revTPSS predicts that Mg3Mn4O7 (space group Immm) (-3.6% biaxial strain in the (100) plane, other dimensions held) has a density of electronic states g(E) within roughly 0.4 eV on either side of the Fermi level of 0.237 states/eV per atom, a spin polarization near E_F of 16.46 %, a maximum spin magnetic moment on a single atom of 4.230 Bohr magnetons and a mean in-plane stress (negative in compression) of -13.72 GPa.
PBEsol gives TiB12C2 (space group R-3m) a density of electronic states g(E) within roughly 0.4 eV on either side of the Fermi level of 0.254 states/eV per atom.
PBE predicts that Ta4PtAl11 (space group C222) has a density of electronic states g(E) within roughly 0.4 eV on either side of the Fermi level of 0.347 states/eV per atom.
PBE predicts that CaMnCo10 (space group P6/mmm) has a density of electronic states g(E) within roughly 0.4 eV on either side of the Fermi level of 1.237 states/eV per atom, a spin polarization near E_F of -75.82 % and a maximum spin magnetic moment on a single atom of 3.889 Bohr magnetons.
PBEsol gives Mn3PtZn4 (space group Cmmm) (spins alternating (100) planes) a density of electronic states g(E) within roughly 0.4 eV on either side of the Fermi level of 0.662 states/eV per atom, a maximum spin magnetic moment on a single atom of 2.989 Bohr magnetons and a total energy relative to the ferromagnetically initialized calculation of 37.93 meV per Mn atom.
PBEsol gives Co3NiSi8 (space group Pm-3m) (remark: doubtful) a density of electronic states g(E) within roughly 0.4 eV on either side of the Fermi level of 0.299 states/eV per atom.
PBE predicts that Nb2PtNiSi2 (space group P21/m) has a density of electronic states g(E) within roughly 0.4 eV on either side of the Fermi level of 0.520 states/eV per atom.
PBE predicts that Co3Ni2Si10 (space group C2/m) (+2.25% shear strain between [010] and [001]) has a density of electronic states g(E) within roughly 0.4 eV on either side of the Fermi level of 0.207 states/eV per atom.